parallel-aligned WS2 bilayer with the top layer shifted halfway from AbA BcB to AbA CaC stacking, biaxially strained by -4%, stacking written from the bottom layer up, anion sites capitalized
functional: r2SCAN+rVV10
remark: not checked against measurements
energy relative to AbA BcB stacking: 11.64 meV per unit cell
d_int (distance between the layers' facing atomic planes): 3.282 Å

parallel-aligned WSe2 bilayer with the top layer shifted halfway from AbA BcB to AbA CaC stacking, biaxially strained by +4%, stacking written from the bottom layer up, anion sites capitalized
functional: DFT-LDA
remark: not checked against measurements
energy relative to AbA BcB stacking: 22.33 meV per unit cell
d_int (distance between the layers' facing atomic planes): 3.145 Å

bilayer of H-WSTe (Te-W-S from the bottom) on MoSe2 in AbA AbA stacking, stacking written from the bottom layer up, anion sites capitalized, lattice mismatch fully accommodated by strain
functional: optB86b-vdW
remark: not checked against measurements; sensitive to the choice of valence shells
energy relative to AbA BcB stacking: 66.28 meV per unit cell
d_int (distance between the layers' facing atomic planes): 3.952 Å